Computed values

Formula; Case; Method; Remark; Result
OH-terminated m-HfO2(-111) (terminal OH: 2.3 nm⁻², bridging OH: 2.3 nm⁻²); "surface O atom (bonded to 2 Hf, and to Hf of the adsorbate; 0.7 Å below the adsorbate-free surface's top heavy atom) beside the adsorbed product of the step O-H* + O-Hf(OtBu)3* → (O)2Hf(OtBu)2* + tBuOH (earlier: Hf(OtBu)4 binds at O-H and loses OtBu as tBuOH), areal coverage of 0.76 per square nanometer"; PBEsol ΔSCF on r2SCAN+rVV10 geometries; "its lab check passed, but had no case like this; the product may have lower forms"; "core-level O 1s binding energy (from the vacuum level of the adsorbate-free surface, calibrated to one measured line) 535.27 eV; core-level O 1s binding-energy shift (relative to the substrate's own line) -0.08 eV"
hydroxylated monoclinic ZrO2(001), with 7.5 bridging OH per nm²; "surface O atom (bonded to H and 2 Zr, and to Ti of the adsorbate; 0.1 Å above the adsorbate-free surface's top heavy atom) beside the adsorbed product of the step O-H* + Ti(OiPr)4 → O-Ti(OiPr)3* + iPrOH, coverage 0.93 per nm²"; r2SCAN ΔSCF on r2SCAN+rVV10 geometries; "its lab check passed, but had no case like this; the product may have lower forms"; "core-level O 1s binding energy (from the vacuum level of the adsorbate-free surface, calibrated to one measured line) 536.99 eV; core-level O 1s binding-energy shift (relative to the substrate's own line) 1.97 eV; initial-state part of the O 1s shift (relative to the substrate's own line) 0.97 eV; final-state (screening) part of the O 1s shift (relative to the substrate's own line) 1.00 eV"